Simulation summary

Task: estimate the r²SCAN+rVV10 result for an N atom (bonded to H and 2 Si) of intact adsorbed SiMe3(NHSiMe3) on bare (110) face of RuAl (1.00 nm⁻² coverage) (remark: at best metastable, as a reacted form is lower).
Answer: r(N-H) 1.02 Å, r(N-Si) 1.73 Å and vertical distance above the highest heavy atom of the adsorbate-free surface 3.7 Å